DFT results

crystal & space group & system & expt. & method & remark & result \\
\hline
rhombohedral BaCdS₂O₈ & R3̄ & - & - & r²SCAN+D4 & without LO-TO splitting & highest phonon wavenumber at q = 0 (without LO–TO splitting) 1165 cm^-1 \\
orthorhombic CoPS (cobalt phosphosulfide) & Pmn2₁ & uniaxial [100] strain of -2% & unstrained CoPS (pyrite-type derivative, tetragonal): band gap 0.4 eV (298 K) & DFT-PBEsol & - & calculated band-gap energy 0.00 eV \\
cubic Ra₂TlTaO₆ & Fm3̄m & - & - & DFT-PBEsol & - & total (electronic + ionic) dielectric constant 37.2 \\
orthorhombic HfW₂N₂ & Immm & - & - & PET-MAD-S 1.6 (machine-learned potential) & - & B_0 296 GPa \\
monoclinic KCdClBr₂ & P2₁/m & in the unit cell of RbCdClBr₂ & - & DFT-r2SCAN & - & lowest ω_opt(Γ) (< 0 if imaginary) 39.89 cm^-1; average electronic part of the relative permittivity 2.978; mean long-wavelength refractive index 1.726 \\
trigonal Hf₂SnS₆ & P3̄m1 & external pressure of 1 GPa & - & HSE06+D3 & - & calculated minimum vertical band gap 2.561 eV \\
δ-AuSn & - & under uniaxial strain of +3% in the [11̄00] direction, other dimensions fixed & - & DFT-r2SCAN & - & density of states N(E) averaged over approximately E_F ± 0.2 eV 0.325 states/eV per atom; ⟨v_F⟩ 11.78 10⁵ m/s; strain energy per atom 6.852 meV per atom; uniaxial stress (tension positive) 3.029 GPa \\
orthorhombic ordered Ti₀.₇₅Zr₀.₂₅ & Pmm2 & - & Ti0.75Zr0.25 (alloy, α (hcp), P63/mmc): band gap 0 eV (a metal, no gap) & DFT-HSE06 & - & calculated band-gap energy 0.00 eV \\
trigonal Sn₃SeS₅ & P3m1 & - & - & RS-DDH+SOC & - & calculated minimum vertical band gap 2.023 eV \\
cubic Zr₂MoAu & Fm3̄m & - & - & HSE12s & - & density of states N(E) averaged over approximately E_F ± 0.2 eV 0.749 states/eV per atom; ⟨v_F⟩ 3.993 10⁵ m/s \\
Pd5SnSe2 & I4/mmm & - & - & HSE06+D3(BJ) & without LO-TO splitting & highest phonon wavenumber at q = 0 (without LO–TO splitting) 241 cm^-1 \\
tetragonal Li₃Hg₂In₃Te₈ & P4̄ & - & - & AM05 & - & directionally averaged hole effective mass (harmonic mean) 0.296 m_e \\
Pb3CdTe4 & C2/m & - & - & PET-OMAD-S (machine-learned potential) & - & B_0 43 GPa \\
Ir2GaAl & P4/mmm & - & - & revTPSS & - & calculated band-gap energy 0.00 eV \\
monoclinic AlB₅P₅As & Pm & - & - & DFT-PBEsol & without LO-TO splitting & highest phonon wavenumber at q = 0 (without LO–TO splitting) 753 cm^-1 \\
rhombohedral CaHgCl₂ & R3̄m & sheared by +2.25% between the [0001] and [112̄0] axes & - & LC-ωPBE & - & calculated band-gap energy 7.63 eV \\